First-principles data

HISS+SOC run on TiHf2Te3H6 (Cm) finished: mixing enthalpy with respect to R3m HfTeH2 and R3m TiTeH2 = 9.256 meV atom⁻¹